1. GeSiO4 in F-43m: SCAN formation energy from the elements -2.35 eV per atom
2. tin silicide (SnSi9) in Cm: optB88-vdW (remark: doubtful: it includes the strain energy of another functional's geometry) formation energy from the elements 0.05 eV per atom
3. silver indium oxide (AgInO2) in R3m: revPBE (remark: doubtful: it includes the strain energy of another functional's geometry) formation energy from the elements -0.84 eV per atom
4. MnPd intermetallic in P-6m2: DFT (PBEsol) (remark: not the ground state) formation energy from the elements 0.12 eV per atom
5. MoWS4 in P-6m2: DFT-LDA (remark: doubtful: it includes the strain energy of another functional's geometry) formation energy from the elements -1.06 eV per atom
6. AsCdHgI in R3m: DFT (PBE) formation energy from the elements -0.21 eV per atom
7. InSbTeSe in Ima2: SevenNet-l3i5 (machine-learned potential) formation energy from the elements -0.14 eV per atom
8. lead ruthenium niobium oxide (Pb2RuNbO6) in P4/mmm: r2SCAN meta-GGA (remark: doubtful: it includes the strain energy of another functional's geometry) formation energy from the elements -1.79 eV per atom
9. Co4GeSi in P-6m2: r2SCAN+rVV10 formation energy from the elements -0.06 eV per atom
10. SrHfO3 in Cmcm: MACE-MPA-0 (machine-learned potential) formation energy from the elements -3.55 eV per atom; vs lab value: SrHfO3 (monoclinic): formation enthalpy -1827 kJ/mol
11. magnesium tin nitride (MgSnN2) in R3m: DFT-LDA formation energy from the elements -0.47 eV per atom
12. N2SeTh2 in I4/mmm: DFT-LDA formation energy from the elements -2.12 eV per atom
13. cesium mercury selenide (Cs2HgSe) in Fm-3m: PET-OMAD-S+D3(BJ) (machine-learned potential) formation energy from the elements -0.80 eV per atom
14. Ge2O6PbSr in P4/mmm: WC (remark: doubtful: it includes the strain energy of another functional's geometry) formation energy from the elements -1.85 eV per atom
15. barium strontium titanium oxide (BaSrTi2O6) in Pm: RPBE formation energy from the elements -2.93 eV per atom
16. Li3NO4 in Pnma: PBE+D3(BJ) (remark: doubtful: it includes the strain energy of another functional's geometry) formation energy from the elements -1.29 eV per atom